Calculated properties

We ran PBEsol on the V_{Ru}× defect in tetragonal B2NiRu2 [P4/mbm, No. 127] (40-atom supercell, elemental reference states) and found that its formation enthalpy is 1.7 eV.

When the Nb_{Mo}× defect (site 2 of 5) in monoclinic CMo5N7Nb3 [Pm, No. 6] (32-atom supercell, elemental reference states) is calculated with HSE06 (remark: doubtful: it includes the strain energy of another functional's geometry), the formation enthalpy is -1.6 eV.

When a neutral Ba vacancy in Ba2La2Co4O11 [Pmmm] (38-atom cell, from the pure elements) is calculated with HSE06 (remark: doubtful: it includes the strain energy of another functional's geometry), the formation enthalpy is 7.3 eV.

When the Pd_{Ga}× defect in cubic Ga2PdRu [Fm-3m, No. 225] (32-atom supercell, elemental reference states) is calculated with LDA (remark: doubtful: it includes the strain energy of another functional's geometry), the formation enthalpy is 0.6 eV.

We ran r²SCAN on the V_{O}× defect (next to 1 P) in trigonal BO5PPb [P3121, No. 152] (24-atom supercell, elemental reference states) and found that its formation enthalpy is 4.3 eV.

We ran r²SCAN on the V_{Pd}× defect (next to 1 Ge and 5 Si) in tetragonal GeNi3Pd3Si5 [P4mm, No. 99] (48-atom supercell, elemental reference states) and found that its formation enthalpy is 1.7 eV.

We ran LDA on a neutral O interstitial in K2Ag2TiS4 [C222] (36-atom cell, from the pure elements) (remark: doubtful: it includes the strain energy of another functional's geometry) and found that its formation enthalpy is -1.3 eV.

When the V_{P}× defect (next to 4 Nb and 2 Ta) in monoclinic AsNbPTa [Pc, No. 7] (32-atom supercell, elemental reference states) is calculated with r²SCAN, the formation enthalpy is 4.7 eV.